Calculated properties

At the HSEsol level, Be₂HgP₂ [P3̄m1] shows a calculated E_gap of 0.0 eV.